Calculated properties

ion-pair production in the gas phase (e + SO₂Cl → SOCl⁺ + O⁻ + e) / B2GP-PLYP-D3(BJ)//ωB97X-D3(BJ) (remark: not checked against measurements) / 0 K thermochemical threshold energy 11.68 eV
gas-phase reaction e + CF₃CH₂OH → OH⁺ + CF₃CH₂ + 2e, parent molecule: 2,2,2-trifluoroethanol / r2SCAN-D4//ωB97X-D3(BJ) / 0 K thermochemical threshold energy 16.74 eV
the gas-phase dissociative electron attachment e⁻ + CoH → Co⁻ + H / r2SCAN-D4//ωB97X-D3(BJ) (remark: not checked against measurements; the double hybrid and the other functionals disagree) / 0 K thermochemical threshold energy 1.70 eV
the gas-phase dissociative ionization e⁻ + TeOCl2 → TeOCl + Cl⁺ + 2 e⁻ / ωB97M-V//ωB97X-D3(BJ) (remark: not checked against measurements) / 0 K thermochemical threshold energy 15.57 eV
gas-phase ion-pair formation e⁻ + PO(OMe) → P(OMe)⁺ + O⁻ + e⁻ / CCSD(T)//ωB97X-D3(BJ) (remark: not checked against measurements) / 0 K thermochemical threshold energy 13.64 eV
dissociative ionization of gas-phase MoSF₃ by electron impact to give MoF₃⁺ + S + 2e⁻ / ωB97M-V//ωB97X-D3(BJ) (remark: not checked against measurements) / 0 K thermochemical threshold energy 13.16 eV
dissociative ionization of gas-phase BH₂(NH₂) by electron impact to give BH(NH₂)⁺ + H + 2e⁻ / B2GP-PLYP-D3(BJ)//ωB97X-D3(BJ) (remark: not checked against measurements) / 0 K thermochemical threshold energy 11.33 eV
gas-phase DEA channel NClBr₂ + e⁻ → NClBr⁻ (as loosely bound fragments) + Br / CCSD(T)//ωB97X-D3(BJ) (remark: not checked against measurements) / 0 K thermochemical threshold energy -1.16 eV
the gas-phase dissociative electron attachment e⁻ + ZrOBr → ZrBr⁻ + O / PBE0-D3(BJ)//ωB97X-D3(BJ) (remark: not checked against measurements) / 0 K thermochemical threshold energy 6.65 eV
the gas-phase dissociative ionization e⁻ + HfCp2(OMe)2 → HfCp2(OMe)⁺ + OCH3 + 2 e⁻ / PBE0-D3(BJ)//ωB97X-D3(BJ) (remark: not checked against measurements) / 0 K thermochemical threshold energy 9.50 eV
dissociative electron attachment to gas-phase COS yielding O⁻ and CS / ωB97M-V//ωB97X-D3(BJ) (remark: not checked against measurements) / 0 K thermochemical threshold energy 5.51 eV
the gas-phase ion-pair formation e⁻ + PhSH → Ph⁺ + SH⁻ + e⁻, parent molecule: benzenethiol / ωB97M-V//ωB97X-D3(BJ) (remark: not checked against measurements) / 0 K thermochemical threshold energy 9.56 eV
PF₃⁻ formation via the gas-phase ion-pair process Ir(PF₃) + e → PF₃⁻ + Ir⁺ + e / B2GP-PLYP-D3(BJ)//ωB97X-D3(BJ) (remark: not checked against measurements; a ground state's spin is unsure) / 0 K thermochemical threshold energy 11.94 eV
fragmentation of a free CoS molecule into Co⁺ + S⁻ by inelastic electron scattering / B2GP-PLYP-D3(BJ)//ωB97X-D3(BJ) (remark: not checked against measurements) / 0 K thermochemical threshold energy 8.50 eV
ion-pair production in the gas phase (e + CoI₂ → CoI⁺ + I⁻ + e) / B2GP-PLYP-D3(BJ)//ωB97X-D3(BJ) (remark: not checked against measurements) / 0 K thermochemical threshold energy 8.31 eV
the gas-phase dissociative electron attachment e⁻ + ZnH(iPr) → Zn(iPr) + H⁻ / CCSD(T)//ωB97X-D3(BJ) (remark: not checked against measurements) / 0 K thermochemical threshold energy 2.55 eV